Calculations on Ru2OsIr3Zn2 (P-6m2, #187) with GGA-PBE yield a net magnetic moment μ of 0.0 Bohr magnetons per atom.
Calculations on Cu3Cd(OH)6Cl2 (R-3m, #166) with r²SCAN+rVV10 yield a net magnetic moment μ of 0.0 Bohr magnetons per atom.
With GGA-PBE, we obtain for LiPd3 (Pm-3m, #221) a net magnetic moment μ of 0.0 Bohr magnetons per atom.
With GGA-PBE, we obtain for ErRhPb (P-62m, #189) (remark: 4f moments left out) a net magnetic moment μ of 0.0 Bohr magnetons per atom.
With r²SCAN, we obtain for SrAlSn (P3m1, #156) a net magnetic moment μ of 0.0 Bohr magnetons per atom.
With r²SCAN, we obtain for KCuTe2 (Cccm, #66) a net magnetic moment μ of 0.0 Bohr magnetons per atom.
Calculations on Pb4SeBr6 (Imm2) with r²SCAN+rVV10 yield a net magnetic moment μ of 0.0 Bohr magnetons per atom.
Calculations on Ca2Ru3B5 (C2) with GGA-PBE yield a net magnetic moment μ of 0.0 Bohr magnetons per atom.
With r²SCAN, we obtain for BaYb2Lu2O6 (Cmcm, #63) a net magnetic moment μ of 0.0 Bohr magnetons per atom.
With r²SCAN, we obtain for Li3AsSe4 (Pmn21) a net magnetic moment μ of 0.0 Bohr magnetons per atom.
Calculations on TlMnO2(OH)·H2O (C2, #5) with r²SCAN+U+rVV10 yield a net magnetic moment μ of 0.0 Bohr magnetons per atom.
Calculations on Ti2ReB2 (P4/mbm, #127) with r²SCAN yield a net magnetic moment μ of 0.0 Bohr magnetons per atom.